When the gas-phase dissociative electron attachment e⁻ + AgCl(CNMe) → AgCl⁻ + CNMe (CNMe: methyl isocyanide) is calculated with ωB97M-V//ωB97X-D3(BJ) (remark: not checked against measurements), the reaction threshold energy from thermochemistry at 0 K is 0.12 eV.